According to MS-PBEl, trigonal Ir1 Ru2 Sc3(10-10) surface in P-3m1 (7.8 Å thick) has a density of states within about 0.2 eV of the Fermi energy of 0.604 states/eV per atom.
At the MS0 level, cubic Ag2 Al1 Y1 in Fm-3m shows a density of states within about 0.2 eV of the Fermi energy of 0.360 states/eV per atom and a Fermi-surface average of v_F of 7.080 10⁵ m/s.
At the OFR2 level, tetragonal Rh1 Ru1 Zr4(101) surface in P4/mmm (15.6 Å thick) shows a density of states within about 0.2 eV of the Fermi energy of 0.878 states/eV per atom.
At the HISS level, orthorhombic Cu1 Ga6 Pd5(010) surface in Cmmm (6.5 Å thick) (remark: doubtful) shows a density of states within about 0.2 eV of the Fermi energy of 0.321 states/eV per atom.